DFT results

When cation-codoped polar orthorhombic ZrO₂ containing Sc (12.5% of cation sites) and Nb (12.5% of cation sites) (σ = 0, single SQS configuration, Zr₂₄Sc₄Nb₄O₆₄) is calculated with r²SCAN+rVV10, the mean Born effective charge of Sc is 4.07 e, the mean Born effective charge of Zr is 5.41 e, the mean Born effective charge of Nb is 6.29 e and the mean Born effective charge of O is -2.68 e.

When tetragonal (P42/nmc) HfO2 with Sc on 3.12% of the cation sites and H on 1.56% of the anion sites (stress-free, one quasi-random Hf31ScO63H cell) is calculated with r²SCAN+rVV10, the mean Born effective charge of Sc is 3.92 e, the mean Born effective charge of Hf is 5.27 e, the mean Born effective charge of O is -2.64 e and the mean Born effective charge of H is -0.96 e.